First-principles data

r²SCAN+U run on CeCrF5 in C2/c, no. 15 finished: calculated least direct gap = 1.85 eV
r²SCAN shifted to the HSE06 gap run on BaTiO3 in C2/m finished: refractive index at 589 nm (along b) = 1.92, refractive index at 589 nm (at 39° from c) = 1.93, refractive index at 589 nm (at 15° from a) = 2.04 [measured: BaTiO3 (P4mm): refractive index 2.4 (single crystal, at 633 nm, in the basal plane)]
DFT-r2SCAN run on Sc5As4S in Immm finished: electrons per atom (filled shells, Sc 3d) = 1.8, band centre from the Fermi level (filled shells, Sc 3d) = -3.14 eV, electrons per atom (filled shells, As 4s) = 1.6, band centre from the Fermi level (filled shells, As 4s) = -11.26 eV, electrons per atom (filled shells, As 4p) = 4.1, band centre from the Fermi level (filled shells, As 4p) = -3.14 eV
r²SCAN+rVV10 run on C19H12O2S2 in C2/c finished: volume = 10.0 Å³ per atom
r²SCAN+U run on Sr2W3O10 in C2/m, no. 12 finished: nearest neighbours (W–O) = 1.77 Å, nearest neighbours (Sr–O) = 2.47 Å
DFT-HSE06 run on calcium carbonate in P2_1, no. 4 finished: calculated band gap = 6.95 eV
DFT-r2SCAN run on Sc4NiIr2 in R-3m, no. 166 finished: plasma frequency = 4.12 eV, rms Fermi velocity = 4.83 ×10⁵ m/s, resistivity times mean free path = 14.4 ×10⁻¹⁶ Ω m², lowest plasma frequency = 4.11 eV, highest plasma frequency = 4.12 eV, resistivity times mean free path along best axis = 14.2 ×10⁻¹⁶ Ω m²
r²SCAN+U run on Na2Cu(CO3)(SO4) in P2_1/m, no. 11 finished: site moments (Cu) = 0.65 μB
DFT-r2SCAN run on LiLaBe2H8 in P-3, no. 147 finished: quadrupole coupling size (La) = 50.5 MHz, highest NQR line (La) = 10.8 MHz, field gradient Vzz (Be) = 0.49 ×10²¹ V/m², field gradient's asymmetry (Be) = 0.00, quadrupole coupling size (Be) = 0.627 MHz, highest NQR line (Be) = 0.313 MHz
r²SCAN+SOC run on Ba2TeSe in Pmmn finished: valence spin splitting = 0.00 meV, valence spin splitting coefficient α = 0.00 eV Å, conduction spin splitting = 0.00 meV, conduction spin splitting coefficient α = 0.00 eV Å
DFT-r2SCAN run on NiAgAu in P4/nmm, no. 129 finished: mean interband ε2 from 800 to 2500 nm = 29
r²SCAN+rVV10 run on TlAmS2 in R-3m, no. 166 finished: states at the Fermi level = 0.45 per eV per atom